Calculated properties

| Formula | Case | Method | Remark | Result |
|---|---|---|---|---|
| amorphous InGaO_x (In/Ga = 1/1) | Ga atom (bonded to 5 O; 2.70 Å from the defect) at interstitial H (charge -1; as a hydroxyl; nearest metals Ga at 2.4 Å, Ga at 2.5 Å, In at 2.7 Å, In at 2.7 Å and Ga at 2.7 Å) | HSE06 on r2SCAN geometries | such values missed their lab check; a learned potential made the glass; metals trap two of the electrons, and in HSE06 such forms are almost never as stable as charge +1; includes a lasting rearrangement of the glass | C_Q (e²qQ/h) of ⁷¹Ga -15.4 MHz |
| amorphous InGaZnO4 of low density (5.24 g/cm³) | Ga atom (bonded to 4 O at 1.82 to 1.88 Å) (the higher in coupling of 2 such), defect-free, quenched sample 7 | HSE06 on r2SCAN geometries | such values missed their lab check; a learned potential made the glass | C_Q (e²qQ/h) of ⁷¹Ga 16.9 MHz |
| amorphous indium gallium zinc oxide with an atomic ratio of In:Ga:Zn = 3:1:2 | Ga atom (bonded to 5 O; 2.44 Å from the defect) at interstitial H (charge -1; as a hydroxyl; nearest metals Ga at 2.4 Å, In at 2.6 Å, Zn at 2.7 Å, In at 2.7 Å and In at 2.9 Å) | r2SCAN | such values missed their lab check; a learned potential made the glass; metals trap two of the electrons, and in HSE06 such forms are almost never as stable as charge +1; includes a lasting rearrangement of the glass | C_Q (e²qQ/h) of ⁷¹Ga -31.7 MHz; quadrupolar asymmetry parameter η_Q 0.59 |
| amorphous indium gallium zinc oxide with an atomic ratio of In:Ga:Zn = 10:1:1 | Ga atom (bonded to 5 O; 2.77 Å from the defect) at interstitial H (charge -1; as H on metal; nearest metals In at 1.9 Å, In at 2.0 Å, Ga at 2.8 Å, Ga at 3.0 Å and In at 3.1 Å) | LAK on r2SCAN geometries | such values missed their lab check; a learned potential made the glass; usually not the lowest form at this charge | C_Q (e²qQ/h) of ⁷¹Ga 19.3 MHz |
| amorphous indium gallium zinc oxide with an atomic ratio of In:Ga:Zn = 4:1:1 | Ga atom (bonded to 5 O; 3.93 Å from the defect) at an O vacancy (charge +2; the missing O was bonded to 3 In and 1 Ga; nearest metals In at 2.2 Å, Ga at 2.2 Å, In at 2.4 Å, In at 2.7 Å and Zn at 3.0 Å) | LAK on r2SCAN geometries | such values missed their lab check; a learned potential made the glass; includes a lasting rearrangement of the glass | C_Q (e²qQ/h) of ⁷¹Ga 13.8 MHz |
| amorphous In-Ga-Zn oxide (In:Ga:Zn = 1:3:2) | Ga atom (bonded to 4 O; to 6 O without the defect; 2.20 Å from the defect) at an O vacancy holding one H (charge +1; as H on metal; the missing O was bonded to 2 In, 1 Ga and 1 Zn; nearest metals In at 2.1 Å, In at 2.2 Å, Ga at 2.2 Å, Zn at 2.6 Å and Zn at 3.6 Å) | r2SCAN | such values missed their lab check; a learned potential made the glass | C_Q (e²qQ/h) of ⁷¹Ga 27.5 MHz; quadrupolar asymmetry parameter η_Q 0.11 |
| Ga2O3 in the amorphous state | Ga atom (bonded to 5 O; 3.67 Å from the defect) at an O vacancy (charge 0; the missing O was bonded to 3 Ga; nearest metals Ga at 1.6 Å, Ga at 1.6 Å, Ga at 1.9 Å, Ga at 3.4 Å and Ga at 3.5 Å) | r2SCAN | such values missed their lab check; a learned potential made the glass | C_Q (e²qQ/h) of ⁷¹Ga -15.1 MHz; quadrupolar asymmetry parameter η_Q 0.77 |
| amorphous In-Ga oxide (In:Ga = 3:1) | Ga atom (bonded to 4 O; 3.83 Å from the defect) at interstitial H (charge +1; as a hydroxyl; nearest metals In at 2.6 Å, In at 2.6 Å, Ga at 2.8 Å, In at 2.8 Å and In at 3.2 Å) | HSE06 on r2SCAN geometries | such values missed their lab check; a learned potential made the glass; includes a lasting rearrangement of the glass | C_Q (e²qQ/h) of ⁷¹Ga -11.5 MHz |
| amorphous indium gallium zinc oxide with an atomic ratio of In:Ga:Zn = 2:1:1 | Ga atom (bonded to 4 O; 2.61 Å from the defect) at interstitial H (charge +1; as a hydroxyl; nearest metals In at 2.6 Å, Ga at 2.6 Å, In at 2.7 Å, Ga at 2.8 Å and In at 2.8 Å) | LAK on r2SCAN geometries | such values missed their lab check; a learned potential made the glass; the sign means little, as η is near 1 | C_Q (e²qQ/h) of ⁷¹Ga -19.6 MHz |
| amorphous GaZnO_x (Ga/Zn = 1/2) | Ga atom (bonded to 4 O; 3.40 Å from the defect) at interstitial H (charge +1; as a hydroxyl; nearest metals Zn at 2.3 Å, Zn at 2.4 Å, Ga at 2.5 Å, Zn at 2.5 Å and Zn at 2.6 Å) | r2SCAN | such values missed their lab check; a learned potential made the glass | C_Q (e²qQ/h) of ⁷¹Ga 9.0 MHz; quadrupolar asymmetry parameter η_Q 0.81 |
| amorphous indium gallium zinc oxide with an atomic ratio of In:Ga:Zn = 1:2:1 | Ga atom (bonded to 5 O at 1.89 to 2.12 Å), melt-quench model no. 1, without defects | HSE06 on r2SCAN geometries | such values missed their lab check; a learned potential made the glass | C_Q (e²qQ/h) of ⁷¹Ga -18.7 MHz |
| amorphous indium gallium zinc oxide with an atomic ratio of In:Ga:Zn = 5:1:3 | Ga atom (bonded to 4 O; 3.19 Å from the defect) at an O vacancy (charge +2; the missing O was bonded to 1 In, 1 Ga and 2 Zn; nearest metals Zn at 2.0 Å, Zn at 2.3 Å, In at 2.6 Å, Ga at 2.9 Å and Ga at 3.2 Å) | r2SCAN | such values missed their lab check; a learned potential made the glass; includes a lasting rearrangement of the glass | C_Q (e²qQ/h) of ⁷¹Ga 10.0 MHz; quadrupolar asymmetry parameter η_Q 0.34 |
| amorphous InGaO_x (In/Ga = 1/5) | Ga atom (bonded to 6 O at 1.92 to 2.32 Å), melt-quench model no. 2, without defects | r2SCAN | such values missed their lab check; a learned potential made the glass | C_Q (e²qQ/h) of ⁷¹Ga -9.5 MHz; quadrupolar asymmetry parameter η_Q 0.69 |
| amorphous In-Ga-Zn oxide (In:Ga:Zn = 2:1:2) | Ga atom (bonded to 4 O; to 5 O without the defect; 3.35 Å from the defect) at an O vacancy holding one H (charge -1; as H on metal; the missing O was bonded to 1 In, 1 Ga and 2 Zn; nearest metals Ga at 1.5 Å, In at 1.9 Å, Zn at 2.2 Å, In at 3.0 Å and In at 3.6 Å) | HSE06 on r2SCAN geometries | such values missed their lab check; a learned potential made the glass; metals trap two of the electrons, and in HSE06 such forms are almost never as stable as charge +1 | C_Q (e²qQ/h) of ⁷¹Ga -21.1 MHz |
| amorphous indium gallium zinc oxide with an atomic ratio of In:Ga:Zn = 3:1:1 | Ga atom (bonded to 4 O at 1.80 to 1.86 Å), melt-quench model no. 1, without defects | r2SCAN | such values missed their lab check; a learned potential made the glass | C_Q (e²qQ/h) of ⁷¹Ga -14.2 MHz; quadrupolar asymmetry parameter η_Q 0.65 |
| amorphous In-Ga-Zn oxide (In:Ga:Zn = 2:3:1) | Ga atom (bonded to 4 O at 1.79 to 1.88 Å) (the higher in coupling of 2 such), defect-free, quenched sample 2 | r2SCAN with semicore states | such values missed their lab check; a learned potential made the glass | C_Q (e²qQ/h) of ⁷¹Ga -24.2 MHz |
| amorphous indium gallium zinc oxide with an atomic ratio of In:Ga:Zn = 1:1:2 | Ga atom (bonded to 4 O at 1.82 to 1.91 Å), melt-quench model no. 5, without defects | r2SCAN | such values missed their lab check; a learned potential made the glass | C_Q (e²qQ/h) of ⁷¹Ga 17.4 MHz; quadrupolar asymmetry parameter η_Q 0.80 |
| amorphous GaZnO_x (Ga/Zn = 2/1) | Ga atom (bonded to 4 O; 2.01 Å from the defect) at an O vacancy (charge +2; the missing O was bonded to 3 Ga; nearest metals Ga at 2.0 Å, Ga at 2.2 Å, Ga at 2.4 Å, Zn at 3.1 Å and Ga at 3.1 Å) | LAK on r2SCAN geometries | such values missed their lab check; a learned potential made the glass; the sign means little, as η is near 1 | C_Q (e²qQ/h) of ⁷¹Ga -12.6 MHz |
| amorphous Ga-Zn oxide (Ga:Zn = 5:1) | Ga atom (bonded to 5 O; 3.90 Å from the defect) at an O vacancy (charge 0; the missing O was bonded to 2 Ga and 2 Zn; nearest metals Ga at 1.5 Å, Ga at 1.7 Å, Zn at 2.5 Å, Zn at 2.6 Å and Ga at 3.3 Å) | HSE06 on r2SCAN geometries | such values missed their lab check; a learned potential made the glass; the sign means little, as η is near 1 | C_Q (e²qQ/h) of ⁷¹Ga -10.5 MHz |
| amorphous indium gallium zinc oxide with an atomic ratio of In:Ga:Zn = 2:2:1 | Ga atom (bonded to 4 O at 1.82 to 1.87 Å) (the higher in coupling of 2 such), melt-quench model no. 8, without defects | LAK on r2SCAN geometries | such values missed their lab check; a learned potential made the glass | C_Q (e²qQ/h) of ⁷¹Ga 19.4 MHz |
| amorphous InGaO_x (In/Ga = 1/2) | Ga atom (bonded to 4 O; 3.20 Å from the defect) at interstitial H (charge -1; as H on metal; nearest metals Ga at 1.5 Å, In at 3.0 Å, In at 3.0 Å, Ga at 3.1 Å and Ga at 3.2 Å) | LAK on r2SCAN geometries | such values missed their lab check; a learned potential made the glass; usually not the lowest form at this charge | C_Q (e²qQ/h) of ⁷¹Ga 15.3 MHz |
| amorphous indium gallium zinc oxide with an atomic ratio of In:Ga:Zn = 4:2:3 | Ga atom (bonded to 5 O; 3.56 Å from the defect) at an O vacancy holding two H (charge 0; as two H on metals; the missing O was bonded to 4 In; nearest metals In at 2.1 Å, In at 2.2 Å, In at 2.6 Å, In at 2.6 Å and In at 3.3 Å) | r2SCAN | such values missed their lab check; a learned potential made the glass | C_Q (e²qQ/h) of ⁷¹Ga 15.9 MHz; quadrupolar asymmetry parameter η_Q 0.83 |